r2SCAN+U run on MoCuF4 [I4_1md] finished: largest altermagnetic splitting between spin-up and spin-down bands = 0.05 eV, average altermagnetic spin splitting = 0.005 eV, energy of the lowest non-altermagnetic order relative to the lowest altermagnetic order = 2.8 meV per magnetic atom
r2SCAN+rVV10 run on PtPd2Cu3Tl2O8 [C2/c] finished: largest altermagnetic splitting between spin-up and spin-down bands = 0.48 eV, average altermagnetic spin splitting = 0.101 eV, energy of the lowest non-altermagnetic order relative to the lowest altermagnetic order = 1.1 meV per magnetic atom